rev-vdW-DF2 gives cyclic C(CH2CH3)CH2CH2CH2CH adsorbed on the Ru(0001) surface a change in zero-point energy upon adsorption of -0.09 eV, a Bader charge on the adsorbate (net) of -0.23 e, a change in work function due to adsorption of one adsorbate per 1.02 nm² of -1.25 eV and an ω_max of the adsorbate (harmonic) of 3017 cm-1.
rev-vdW-DF2 gives HBr adsorbed on the Mo(110) surface a change in zero-point energy upon adsorption of 0.01 eV, a Bader charge on the adsorbate (net) of -0.10 e, a change in work function due to adsorption of one adsorbate per 1.12 nm² of -0.44 eV and an ω_max of the adsorbate (harmonic) of 1809 cm-1.
rev-vdW-DF2 gives SiCl2I2 on Si-terminated h-MoSi2(10-11) a change in zero-point energy upon adsorption of 0.02 eV, a Bader charge on the adsorbate (net) of 0.01 e, a change in work function due to adsorption of one adsorbate per 1.07 nm² of -0.16 eV and an ω_max of the adsorbate (harmonic) of 567 cm-1.
rev-vdW-DF2 predicts that NH3 adsorbed on the Rh(111) surface has a change in zero-point energy upon adsorption of 0.11 eV, a Bader charge on the adsorbate (net) of 0.19 e, a change in work function due to adsorption of one adsorbate per 1.01 nm² of -0.94 eV and an ω_max of the adsorbate (harmonic) of 3432 cm-1.